TlAs (thallium arsenide) (F4̄3m, cubic); r²SCAN; K_0: 46 GPa
CdCu₂GeS₃Te (Cm, monoclinic); r²SCAN; K_0: 69 GPa